Relaxed structures from a DFT study of an O vacancy near the interface of orthorhombic HfO2(100) on amorphous SiO2

They can include metastable forms and reference structures, such as a clean host or a free molecule. Learned potentials proposed many of the starting structures, and made any amorphous part.

A periodic cell (Hf100O347Si74, charge +2), relaxed in HSE06:
521
Lattice="11.312 11.2991 0 -11.2096 11.2991 0 0 0 25.829" pbc="T T T"
O 0.6 1.121 0.009
O -1.593 7.924 0.016
O 2.903 5.988 0.051
O -0.121 10.177 0.077
O -4.436 12.33 0.149
O 2.982 17.254 0.114
O -1.52 19.237 0.064
O -6.253 7.582 0.158
O 4.937 7.679 0.228
O -3.977 8.864 0.219
O 7.248 8.877 0.247
O -8.734 10.858 0.217
O 6.757 12.393 0.175
O -6.12 15.724 0.185
O -0.009 21.398 0.164
O 0.387 6.742 0.306
O -1.896 13.236 0.261
O 9.337 13.198 0.275
O 0.472 18.059 0.266
O 2.428 10.892 0.365
O 4.938 15.442 0.372
Hf -7.682 9.121 0.838
Hf 2.431 13.088 0.922
Hf -2.134 15.43 0.925
Hf 1.182 16.222 0.866
Hf -2.134 4.102 0.952
Hf 1.2 4.974 0.973
Hf 3.529 9.261 1.02
Hf -5.351 14.202 1.034
Hf -0.038 8.523 1.226
Hf -8.978 12.856 1.226
Hf 4.571 5.918 1.31
Hf -4.548 10.633 1.291
Hf 6.723 10.678 1.267
Hf 5.918 14.092 1.327
Hf 4.665 17.116 1.327
Hf -3.078 7.354 1.361
Hf 10.334 11.821 1.431
Hf -0.823 11.893 1.417
Hf -3.063 18.689 1.368
Hf 0.06 19.719 1.359
O 8.67 10.699 1.773
O -2.609 10.82 1.782
O 4.25 12.923 1.777
O -0.314 3.749 1.875
O -4.708 6.199 1.869
O 1.845 8.459 1.866
O -0.349 15.131 1.865
O -4.694 17.559 1.882
O 1.977 20.027 1.955
O -3.646 14.639 2.29
O 5.201 10.039 2.368
O -6.107 10.105 2.443
O 0.92 12.399 2.434
O 7.663 14.64 2.418
O 2.028 14.667 2.396
O 0.666 1.054 2.491
O 2.93 5.497 2.478
O 2.072 3.134 2.576
O -2.412 5.582 2.563
O -7.102 7.82 2.552
O 4.104 7.793 2.631
O -1.475 7.937 2.559
O -5.171 12.53 2.597
O -2.404 16.875 2.559
O 3.092 16.872 2.585
O -1.474 19.208 2.589
O -0.345 10.194 2.67
O 6.459 12.301 2.734
O -0.306 21.438 2.737
O -8.289 11.562 2.757
O -6.069 15.42 2.795
O 0.624 6.241 2.926
O -3.87 8.731 2.872
O 0.682 17.805 2.876
O 7.39 8.705 2.952
O 2.947 10.742 3.03
O 5.266 15.419 2.953
O -1.601 1.667 3.083
O -1.506 13.007 3.052
Hf -4.239 5.101 3.623
Hf 2.336 7.315 3.595
Hf 4.576 11.822 3.598
Hf 0.269 14.152 3.584
Hf -4.239 16.415 3.578
Hf 2.471 18.651 3.602
Hf 0.158 2.842 3.651
Hf -2.09 9.684 3.702
Hf 9.141 9.657 3.732
Hf -6.614 11.827 3.843
Hf -5.645 8.54 3.924
Hf 5.576 8.567 3.945
Hf -3.373 13.136 3.926
Hf 3.383 4.099 3.992
Hf -1.053 6.317 4.026
Hf -10.073 10.88 3.978
Hf 1.202 10.86 3.971
Hf 7.902 13.123 4.025
Hf 3.416 15.382 3.981
Hf -1.012 17.615 4.016
O 5.761 6.515 4.45
O -3.334 11.1 4.41
O -0.993 4.262 4.529
O -5.476 6.515 4.451
O 1.2 8.782 4.477
O 3.514 13.307 4.45
O -0.901 15.579 4.502
O 1.38 20.16 4.529
O 8.045 11.094 4.554
O -7.564 13.43 4.575
O -3.998 14.853 4.945
O 0.517 1.283 5.023
O 2.722 5.827 5.044
O -1.768 8.098 5.037
O -6.214 10.273 5.04
O 5.017 10.335 5.002
O 0.514 12.612 5.002
O 7.278 14.875 5.046
O 2.761 17.133 5.063
O -1.701 19.398 5.064
O 1.633 3.558 5.217
O -2.867 5.823 5.193
O -7.353 8.063 5.203
O 3.882 8.082 5.226
O -0.664 10.373 5.226
O 1.684 14.863 5.18
O -2.83 17.118 5.175
O -5.077 12.586 5.316
O 6.169 12.611 5.32
O -0.518 21.67 5.257
O -8.649 11.131 5.532
O -4.321 8.809 5.616
O 6.902 8.81 5.644
O 0.153 6.545 5.71
O 2.414 11.078 5.701
O -2.145 13.337 5.659
O 9.178 13.354 5.733
O -6.538 15.624 5.675
O 4.668 15.57 5.684
O 0.22 17.861 5.683
Hf 0.034 8.634 6.248
Hf -2.181 15.379 6.242
Hf 4.581 17.625 6.248
Hf -2.228 4.089 6.291
Hf 4.528 6.36 6.251
Hf -4.443 10.848 6.285
Hf 6.788 10.868 6.273
Hf -8.925 13.146 6.271
Hf 2.315 13.122 6.253
Hf 0.101 19.923 6.264
Hf 1.317 5.141 6.642
Hf -3.205 7.414 6.586
Hf -7.652 9.646 6.613
Hf 3.595 9.665 6.594
Hf 10.331 11.949 6.626
Hf -0.924 11.977 6.578
Hf -5.435 14.2 6.632
Hf 1.369 16.438 6.627
Hf -3.162 18.717 6.59
Hf 5.842 14.189 6.651
O -4.893 6.227 7.094
O 1.874 8.547 7.108
O -2.635 10.81 7.12
O -0.357 15.283 7.128
O -4.845 17.547 7.098
O 1.939 19.873 7.129
O -0.393 3.983 7.163
O 8.615 10.809 7.162
O -7.123 13.075 7.207
O 4.123 13.064 7.176
O 0.825 1.133 7.558
O 3.105 5.672 7.633
O -1.421 7.947 7.614
O -5.894 10.218 7.627
O 5.357 10.219 7.627
O 0.847 12.467 7.561
O -3.653 14.751 7.638
O 3.157 16.969 7.641
O -1.368 19.247 7.624
O 7.63 14.736 7.694
O -2.545 5.682 7.811
O -7.023 7.961 7.821
O 4.228 7.97 7.827
O -0.295 10.21 7.773
O -2.493 16.98 7.796
O -0.242 21.491 7.811
O 1.961 3.397 7.907
O -4.738 12.469 7.937
O 6.516 12.472 7.94
O 1.998 14.71 7.887
O 0.741 6.252 8.329
O -3.791 8.571 8.288
O 7.474 8.553 8.306
O -8.223 10.812 8.312
O 3.038 10.803 8.346
O 0.791 17.565 8.31
O -1.535 1.756 8.409
O -1.512 13.08 8.36
O -6.004 15.267 8.391
O 5.259 15.27 8.396
Hf 2.474 7.412 8.85
Hf -2.086 9.716 8.849
Hf 0.17 2.886 8.934
Hf -4.362 5.204 8.891
Hf 9.165 9.712 8.869
Hf 4.748 11.948 8.931
Hf -6.5 11.955 8.941
Hf 0.209 14.192 8.909
Hf -4.313 16.512 8.877
Hf 2.53 18.707 8.859
Hf -10.057 10.791 9.142
Hf 1.192 10.802 9.118
Hf -1.11 6.404 9.166
Hf -1.066 17.708 9.159
Hf 3.396 4.025 9.346
Hf -5.601 8.681 9.281
Hf 5.653 8.681 9.272
Hf -3.336 13.228 9.316
Hf 7.926 13.221 9.332
Hf 3.438 15.324 9.33
O 1.184 8.749 9.616
O 1.248 20.044 9.641
O -5.592 6.595 9.666
O 5.655 6.588 9.659
O -0.991 4.339 9.814
O -0.956 15.647 9.79
O -3.039 11.233 9.908
O 8.214 11.227 9.931
O -7.703 13.262 9.98
O 3.543 13.265 9.956
O 0.626 1.233 10.081
O 0.648 12.539 10.068
O 2.709 5.823 10.219
O -1.721 8.15 10.191
O -6.142 10.445 10.221
O 5.119 10.445 10.219
O 2.761 17.123 10.22
O -1.663 19.45 10.213
O -0.618 10.355 10.312
O -0.559 21.655 10.342
O -2.894 5.954 10.367
O -3.95 15.011 10.355
O 7.314 15.007 10.375
O -2.85 17.265 10.361
O -7.404 8.174 10.503
O 3.851 8.178 10.496
O 1.588 3.539 10.608
O -5.067 12.759 10.594
O 6.189 12.761 10.583
O 1.629 14.845 10.578
O -4.302 8.932 10.927
O 6.959 8.93 10.926
O -0.012 6.552 10.987
O -6.586 15.598 11.032
O 4.672 15.598 11.017
O 0.043 17.853 10.982
O -2.165 2.202 11.124
O -9.01 10.822 11.095
O 2.223 10.826 11.079
O -2.113 13.513 11.102
Hf 4.427 6.395 11.413
Hf 0.112 8.648 11.396
Hf 4.483 17.687 11.415
Hf 0.161 19.943 11.419
Hf -2.263 4.261 11.474
Hf -9.055 12.851 11.505
Hf 2.196 12.855 11.479
Hf -2.221 15.572 11.457
Hf -4.58 10.935 11.647
Hf 6.693 10.932 11.633
Hf -1.274 11.725 11.638
Hf 9.989 11.716 11.671
Hf 1.211 5.266 11.839
Hf -3.07 7.538 11.81
Hf 1.269 16.569 11.827
Hf -3.017 18.849 11.825
O -4.913 6.332 12.132
O 6.348 6.359 12.124
Hf -5.337 14.347 12.095
Hf 5.931 14.347 12.081
O 1.801 8.218 12.251
Hf -7.939 9.473 12.313
Hf 3.318 9.485 12.276
O 1.853 19.517 12.274
O -0.454 3.977 12.51
O -2.843 11.068 12.538
O -0.402 15.291 12.466
O 0.277 1.487 12.59
O 8.421 11.044 12.555
O 0.32 12.792 12.571
O 2.993 5.8 12.798
O -1.396 8.16 12.831
O 3.048 17.101 12.798
O -2.504 5.792 12.946
O -0.316 10.293 12.879
O 3.506 12.295 12.906
O -2.462 17.095 12.947
O -1.341 19.465 12.87
O -0.25 21.591 12.916
O 5.155 10.354 13.026
O -7.766 12.292 12.955
O -6.659 7.717 13.138
O 4.589 7.727 13.127
O -6.104 10.362 13.058
O -5.155 12.566 13.104
O 6.115 12.562 13.084
O 1.952 14.572 13.21
O -3.764 15.102 13.178
O 7.509 15.09 13.179
O 1.898 3.265 13.261
Si 0.285 2.868 13.412
Si 0.335 14.184 13.368
Si -5.178 7.196 13.547
Si 6.07 7.217 13.541
O -3.998 8.245 13.503
O 7.259 8.258 13.515
O 4.584 14.717 13.546
O -6.681 14.71 13.571
Si 4.819 11.802 13.734
O 0.849 17.134 13.747
O 0.799 5.836 13.758
Si -6.445 11.81 13.776
Si -0.95 9.255 13.967
Si -0.877 20.553 14.01
Si -3.447 5.13 14.113
O 2.708 9.851 14.143
Si -3.42 16.448 14.111
O -8.536 9.835 14.185
Si 2.278 6.116 14.296
Si 3.211 14.793 14.348
Si 2.325 17.407 14.296
Si 3.163 3.499 14.385
O -4.775 5.986 14.591
O -4.758 17.294 14.576
O 0.319 8.711 14.783
O -0.177 14.007 14.832
O 0.392 20.003 14.824
O -0.229 2.648 14.874
O -2.092 9.568 15.06
O 9.224 9.595 15.133
O 2.934 16.165 15.139
O 2.897 4.887 15.152
O 2.543 7.434 15.161
Si 1.885 8.919 15.155
O 2.603 18.711 15.179
Si 1.955 20.201 15.2
O -2.538 4.931 15.428
O 4.79 11.937 15.358
O -6.472 11.964 15.405
O 2.916 13.63 15.433
O -2.541 16.282 15.449
O -8.334 13.661 15.502
O 0.435 11.597 15.926
O -10.754 11.592 16.051
Si -0.174 1.759 16.222
Si -0.132 13.084 16.153
Si 4.144 13.088 16.332
O -1.751 7.305 16.375
Si -7.111 13.11 16.402
O -1.677 18.634 16.438
Si -2.073 8.888 16.544
O 5.128 14.38 16.506
O -1.683 12.926 16.551
O 9.593 12.855 16.634
O -6.122 14.393 16.589
Si -1.954 20.226 16.624
Si -1.838 5.723 16.671
O -9.421 9.494 16.728
O 1.792 9.529 16.671
Si -1.806 17.047 16.689
O -0.431 5.009 17.049
O -0.407 16.293 16.986
Si 0.538 10.459 17.1
Si 0.684 21.754 17.222
O 0.617 2.639 17.317
O -3.504 9.07 17.324
O -0.856 9.635 17.322
O 0.682 13.939 17.254
O 7.829 9.127 17.405
O -3.698 14.297 17.418
O 7.555 14.291 17.357
O -0.728 20.95 17.427
Si 6.086 14.803 17.737
O 3.701 12.651 17.835
Si -5.159 14.804 17.818
O -7.545 12.694 17.924
Si -2.434 13.441 17.874
Si 8.792 13.441 17.901
O -2.646 5.499 18.029
Si -0.144 3.816 18.124
Si -0.083 15.115 18.061
O 6.132 16.383 18.115
O -2.579 16.811 18.072
O -5.115 16.381 18.195
O 0.756 11.313 18.464
O -10.297 11.273 18.592
O -1.492 3.106 18.713
O -2.915 12.144 18.678
O -1.399 14.385 18.695
Si -4.188 8.817 18.789
O 8.24 12.206 18.762
Si -3.923 5.738 18.942
Si 7.202 8.875 18.896
O -5.807 8.89 19.049
O 5.582 13.976 19.027
Si -3.852 17.052 18.997
O -5.637 13.964 19.118
O -3.903 7.306 19.233
O 5.613 9.113 19.224
O 0.822 15.678 19.244
O 0.772 4.298 19.34
Si 4.257 13.102 19.31
O -3.861 18.623 19.26
Si -6.933 13.05 19.41
O 1.369 18.253 19.694
O 1.703 6.718 19.808
O 0.791 9.202 19.812
O -3.527 9.867 19.814
O 8.066 9.816 19.889
Si 0.375 10.747 19.929
Si -2.702 11.231 19.976
Si 8.625 11.316 20.046
Si -10.778 11.018 20.12
O -6.522 11.666 20.108
O 4.669 11.797 20.143
O -1.18 10.863 20.241
O 10.2 11.363 20.282
O 3.307 13.949 20.335
Si 1.275 16.758 20.316
O 0.732 20.744 20.297
O -3.786 4.994 20.359
O -3.708 16.315 20.425
Si 1.259 5.308 20.472
Si -6.466 8.64 20.524
O -8.077 8.681 20.459
O 3.244 8.737 20.509
Si 1.739 8.154 20.551
Si 4.852 8.806 20.64
O -7.765 13.782 20.623
Si 1.695 19.529 20.64
O 2.74 16.413 20.879
O 1.117 11.562 21.094
O -3.195 12.107 21.22
O 5.162 15.547 21.228
O -6.131 15.699 21.238
O 2.492 4.734 21.32
O -6.006 7.273 21.265
O 5.36 7.434 21.331
O -10.001 11.878 21.265
O 7.967 12.002 21.323
Si 3.622 15.172 21.38
O 0.119 5.598 21.585
O -5.889 9.741 21.571
Si 6.681 15.831 21.644
O 0.262 16.795 21.591
Si 3.685 3.741 21.655
O 5.234 9.939 21.738
Si -6.401 11.25 21.67
Si 4.747 11.467 21.729
Si -4.598 15.876 21.692
O 1.054 7.994 22.024
O -4.01 14.475 22.226
O 7.387 14.495 22.183
O 1.256 19.148 22.155
O 3.326 11.607 22.428
Si -3.946 12.881 22.375
Si 7.285 12.915 22.414
O -7.797 11.179 22.45
Si 1.749 11.833 22.535
O -5.436 12.255 22.495
O 5.744 12.455 22.529
Si -9.266 11.749 22.7
O -4.69 5.671 22.801
Si 0.435 6.673 22.76
Si -5.731 6.906 22.817
O -4.645 17.013 22.85
Si 0.542 17.838 22.799
Si 5.549 6.979 22.87
O 3.364 14.922 22.967
O 1.435 13.318 23.105
O -7.43 14.801 23.293
O 4.123 6.696 23.563
O 4.189 17.876 23.559
O -0.894 6.771 23.663
O -5.04 8.124 23.672
O 6.235 8.171 23.746
O -10.128 10.748 23.663
O 1.19 10.792 23.657
O -3.09 12.618 23.733
O -9.099 13.044 23.659
O -0.81 18.05 23.652
O 1.625 6.246 23.753
O 8.112 12.661 23.788
O 1.687 17.331 23.818
Si 2.535 14.074 24.063
Si -8.159 14.059 24.544
Si 2.918 18.097 24.542
Si 2.848 6.948 24.553
O 3.356 13.015 24.942
O 2.747 19.639 25.028
O 2.685 8.463 25.093
Si -1.068 6.386 25.24
Si -5.315 8.617 25.157
Si 5.879 8.685 25.207
Si 1.108 11.01 25.232
Si -3.251 13.152 25.217
Si -1.039 17.732 25.237
Si -10.16 10.945 25.25
Si 7.949 13.221 25.259
O 1.882 14.818 25.424
O -0.577 4.752 25.503
O -3.781 14.662 25.499
O -0.57 16.09 25.478
O -6.029 10.033 25.559
O 5.203 10.111 25.58
O 7.49 14.721 25.623
O 2.03 3.433 25.654
O 0.609 12.482 25.738
O -2.624 5.847 25.796
O -7.244 13.3 25.765
O -2.611 17.183 25.78
